Calculated properties

Task: estimate the MACE-MPA-0 (machine-learned potential) result for rhombohedral MoNi4 (No. 166).
Answer: bulk modulus 215 GPa